First-principles data

Formula; System; Method; Remark; Minimum segregation energy over all sites, relative to the most stable bulk Cu site (negative if bound) [eV]
Ru-decorated Σ13 [001](510) symmetrical tilt boundary in fcc copper; solute coverage of 1.02 nm⁻²; RPBE; the same calculation in r2SCAN missed its lab check; -0.01